Computed values

| Compound | Space group | System | Method | Remark | Energy measured from that of the Cm ordering with an unlike-pair fraction of 50% [meV atom⁻¹] |
|---|---|---|---|---|---|
| Ga₂AlAs₃ | Cm | ordered, space group Cm, 44% unlike pairs | PBE+D3(BJ) | doubtful: it includes the strain energy of another functional's geometry | -0.336 |